the elementary step RuH2(PF3)2* → RuH2(PF3)* + PF3* over the Al termination of RuAl(100) covered by an additional 7.4 Al atoms per nm² (1.07 nm² cell) was studied in RPBE//rev-vdW-DF2 (remark: this method puts whole depositions too far uphill), where its ΔE of reaction with adsorbates at infinite separation equals 0.15 eV.